Computed values

Q: What does rev-vdW-DF2 give for IrO(hfac)(ads) on Ir(111) (hfac: hexafluoroacetylacetonate)?
A: The length of the longest C-F bond within the adsorbed species is 1.36 angstrom.